NbYO4 in No. 13, (010)-oriented surface, film thickness 16.2 Å; r2SCAN+D3(BJ); valence band maximum below the vacuum level 7.4 eV
A15 Cr3Si, Sb at the Si position, 1 of 8 replaced; DFT-r2SCAN; density of states N(E) averaged over approximately EF ± 0.4 eV 0.685 states/eV per atom